## α-cristobalite SiO2(101) with a single-silanol surface concentration of 4.9 × 10¹⁴ cm⁻², reaction O-TiBr3* + H2O → O-TiBr2(OH)* + HBr (co-reactant's ligand exchange; following O-H* + TiBr4 → O-TiBr3* + HBr; the grafted Ti is bonded to one O of the surface), 1.63 nm² cell
transition-state theory on HSE06-D3(BJ)//r2SCAN+rVV10 results
remark: r2SCAN+rVV10 missed its lab check on barriers; the products lie above the transition state
log10 of the rate of crossing the barrier in s⁻¹ (from the gas at 1 Torr, per free site, 200 °C): 1.8
log10 of the rate of crossing the barrier in s⁻¹ (from the gas at 1 Torr, per free site, 300 °C): 1.5
log10 of the rate of crossing the barrier in s⁻¹ (from the gas at 1 Torr, per free site, 400 °C): 1.4
log10 of the rate constant of crossing the barrier in s⁻¹ (from the adsorbed state, 100 °C): 1.5
log10 of the rate constant of crossing the barrier in s⁻¹ (from the adsorbed state, 200 °C): 3.7
log10 of the rate constant of crossing the barrier in s⁻¹ (from the adsorbed state, 300 °C): 5.1